DFT results

C8H11N9O5 [P2_1/m, monoclinic]; r2SCAN+rVV10; nearest neighbours (H–O) 0.97 Å; nearest neighbours (H–N) 1.04 Å; nearest neighbours (C–H) 1.08 Å; nearest neighbours (O–N) 1.22 Å; nearest neighbours (C–O) 1.24 Å; nearest neighbours (C–N) 1.32 Å
MgTiPd4Zn2 [P4/mmm, tetragonal]; r2SCAN; nearest neighbours (Pd–Zn) 2.67 Å; nearest neighbours (Ti–Pd) 2.67 Å; nearest neighbours (Mg–Pd) 2.68 Å